Calculated properties

Sb₂Se₂Te [R3̄m, no. 166], ε_biax = +3% in the (0001) plane by PBE+D3(BJ) -> energy relative to the unstrained structure 11.79 meV per atom, mean in-plane stress (negative in compression) 2.207 GPa
Pb₃Sn₃STe₅ [Pmmm, no. 47], under uniaxial strain of +0.75% in the [001] direction by GGA-PBE -> energy relative to the unstrained structure 0.290 meV per atom, σ (uniaxial, tension positive) 0.369 GPa
PtPdNi₂Ge₄ [Pm, no. 6], +4.5% shear deformation between [100] and [010] by SevenNet-0 (machine-learned potential) -> energy relative to the unstrained structure 4.141 meV per atom, shear component of the stress tensor 1.964 GPa
GaAlP2 [P3m1], -2% uniaxial strain along [11-20] by r²SCAN -> energy relative to the unstrained structure 3.788 meV per atom, σ (uniaxial, tension positive) -2.997 GPa
ZrTiO₄ [I4̄m2, no. 119], ε = +1% along [110], all other strain components zero by SevenNet-l3i5 (machine-learned potential) -> energy relative to the unstrained structure 1.006 meV per atom, σ (uniaxial, tension positive) 2.410 GPa
GaAlO₃ [R3m, no. 160], under uniaxial strain of -1% in the [11̄00] direction by PBE+D3(BJ) -> energy relative to the unstrained structure 0.547 meV per atom, σ (uniaxial, tension positive) -1.738 GPa
rutile (TiO₂), under uniaxial strain of +2% in the [100] direction by rigid-ion Morse (force field) -> energy relative to the unstrained structure 3.315 meV per atom, σ (uniaxial, tension positive) 5.063 GPa
Li₂TaNbO₆ [R3, no. 146], ε_biax = +1.2% in the (0001) plane by GGA-PBE -> energy relative to the unstrained structure 2.030 meV per atom, mean in-plane stress (negative in compression) 2.566 GPa
YSc [P6̄m2, no. 187], ε_biax = +1.2% in the (0001) plane by PET-MAD-S 1.6 (machine-learned potential) -> energy relative to the unstrained structure 2.346 meV per atom, mean in-plane stress (negative in compression) 1.056 GPa
B20 CoSi [P213], -1.5% uniaxial strain along [110] by GGA-PBEsol -> energy relative to the unstrained structure 2.554 meV per atom
monoclinic Na₂CO₃, +1.5% (001) biaxial strain, out-of-plane dimension fixed by PBEsol+D3(BJ) -> energy relative to the unstrained structure 2.408 meV per atom, mean in-plane stress (negative in compression) 2.210 GPa
Ti₂PtPdSi₂ [Pmn2₁, no. 31], ε = +2.4% along [001], all other strain components zero by PET-OMat-S (machine-learned potential) -> energy relative to the unstrained structure 7.956 meV per atom, σ (uniaxial, tension positive) 6.876 GPa
MgZnTe₂ [P4̄m2, no. 115], ε_biax = +3% in the (001) plane by GGA-PBE -> energy relative to the unstrained structure 7.650 meV per atom, mean in-plane stress (negative in compression) 1.284 GPa
CuInSe₂ [Pmn2₁, no. 31], +2% (010) biaxial strain, out-of-plane dimension fixed by SevenNet-l3i5 (machine-learned potential) -> energy relative to the unstrained structure 7.083 meV per atom, mean in-plane stress (negative in compression) 2.130 GPa
Li₃Mg₃Ag₂ [Amm2, no. 38], +2% (001) biaxial strain, out-of-plane dimension fixed by PET-OMat-S (machine-learned potential) -> energy relative to the unstrained structure 3.341 meV per atom, mean in-plane stress (negative in compression) 1.431 GPa
Ti₄VCN₄ [R3m, no. 160], ε_biax = -0.75% in the (0001) plane by SevenNet-l3i5 (machine-learned potential) -> energy relative to the unstrained structure 1.402 meV per atom, mean in-plane stress (negative in compression) -3.154 GPa